Formula  Case  Theory  Remark  Molecular adsorption energy (negative if bound) [eV]
pristine Ru(0001)  tricarbonyl(trimethylenemethane)ruthenium adsorbed on a full inhibitor layer of pentanenitrile (bound by BuCN → C5H8N* + ½ H2; 2.5 per nm²), 1.57 nm² cell  r²SCAN+rVV10  not checked against measurements  -0.73
amorphous SiO2 with a methylated surface, used as a model of SiOCH, having 2.8 Si-CH3 and 1.4 OH per square nanometer  2,2,6,6-tetramethyl-3,5-heptanedione (enol) adsorbed, 1.45 nm² cell  rev-vdW-DF2//r²SCAN+rVV10  not checked against measurements; one patch of a glass that a learned potential made; the slab may have a lower form  -1.00
amorphous Si3N4 with 4.3 NH2 and 4.3 NH per nm²  Mo(CO)6 adsorbed on a full inhibitor layer of CF3COOH (bound by CF3COOH + NH2* → C2O2F3* + NH3; 3.4 per nm²), 1.16 nm² cell  optB88-vdW//r²SCAN+rVV10  not checked against measurements; one patch of a glass that a learned potential made; the slab has a lower form  -0.79
pristine Cu(111)  tetrakis(dimethylamido)zirconium adsorbed on a full inhibitor layer of acetylacetone (enol) (bound by Hacac → C5H7O2* + ½ H2; 2.7 per nm²), less one molecule per cell,, 1.48 nm² cell  optB88-vdW//r²SCAN+rVV10  not checked against measurements; the inhibitors move aside, over an unknown barrier  -0.96
bare Mo(110)  Mo(C6H6)2 adsorbed on a full inhibitor layer of aniline (bound by aniline → C6H6N* + ½ H2; 2.6 per nm²), less one molecule per cell,, 1.54 nm² cell  optB88-vdW//r²SCAN+rVV10  not checked against measurements; a structure isn't fully relaxed  -1.17
bare Pt(111)  dichlorobis(cyclopentadienyl)hafnium adsorbed, 1.07 nm² cell  r²SCAN+rVV10  a lower, reacted state exists; its electronic state is in doubt  -1.65
OH-terminated amorphous HfO2 (6.7 OH nm⁻²)  tricarbonyl(trimethylenemethane)ruthenium adsorbed on a full inhibitor layer of acetic acid (bound by AcOH + OH* → C2H3O2* + H2O; 6.7 per nm²), 1.19 nm² cell  HSE06-D3(BJ)//r²SCAN+rVV10  not checked against measurements; one patch of a glass that a learned potential made  -0.65
Cu2O(100) model of the Cu native oxide, with 5.6 bridging OH sites per nm²  tricarbonyl(trimethylenemethane)ruthenium adsorbed on a full inhibitor layer of 3-hexyne (bound by hexyne + H* → C6H11*; 2.8 per nm²), 1.43 nm² cell  r²SCAN+rVV10  not checked against measurements  -0.53
bare TiN(100) surface  (1-ethyl-1,4-cyclohexadiene)(ethylbenzene)ruthenium adsorbed on a full inhibitor layer of butylphosphonic acid (bound by BuPO3H2 → PC4H10O3* + ½ H2; 5.6 per nm²), less one molecule per cell,, 1.78 nm² cell  r²SCAN+rVV10  not checked against measurements; its electronic state is in doubt  -0.61
OH-terminated amorphous Al2O3 (7.2 OH nm⁻²)  MoCl5 adsorbed on a full inhibitor layer of hexanethiol (bound by HexSH + OH* → C6H13S* + H2O; 4.5 per nm²), 1.11 nm² cell  rev-vdW-DF2//r²SCAN+rVV10  not checked against measurements; one patch of a glass that a learned potential made; the adsorbed precursor has a lower state, perhaps behind a barrier; the slab has a lower form  -0.49
pristine W(110)  tricarbonyl(cycloheptatriene)molybdenum adsorbed on a full inhibitor layer of (dimethylamino)trimethylsilane (bound by SiMe3(NMe2) → SiC5H14N* + ½ H2; 2.0 per nm²), less one molecule per cell,, 1.48 nm² cell  rev-vdW-DF2//r²SCAN+rVV10  not checked against measurements; the adsorbed molecule has taken so much charge that it has all but reacted  -5.24
amorphous WO3 with 4.1 OH per nm² (a model of tungsten's native oxide)  (cyclopentadienyl)tris(dimethylamido)hafnium adsorbed, 1.46 nm² cell  HSE06-D3(BJ)//r²SCAN+rVV10  not checked against measurements; one patch of a glass that a learned potential made  -1.55
hydroxylated m-ZrO2(-111) surface (4.5 bridging OH/nm²)  HfCl4 adsorbed on a full inhibitor layer of butylphosphonic acid (bound by BuPO3H2 + OH* → PC4H10O3* + H2O; 4.5 per nm²), less one molecule per cell,, 1.33 nm² cell  rev-vdW-DF2//r²SCAN+rVV10  not checked against measurements; a better pose may have been missed; includes a rearrangement of the surface; the reference layer relaxed to a lower form  -0.42
pristine Co(0001)  tricarbonyl(trimethylenemethane)ruthenium adsorbed on a full inhibitor layer of butanethiol (bound by BuSH → C4H9S* + ½ H2; 6.1 per nm²), less one molecule per cell,, 1.47 nm² cell  optB88-vdW//r²SCAN+rVV10  not checked against measurements  -0.50
bare C54-phase TiSi2(001)  tricarbonyl(trimethylenemethane)ruthenium adsorbed on a full inhibitor layer of butanethiol (bound by BuSH → C4H9S* + H*; 5.1 per nm²), 1.57 nm² cell  optB88-vdW//r²SCAN+rVV10  not checked against measurements; the slab has a lower form  -0.56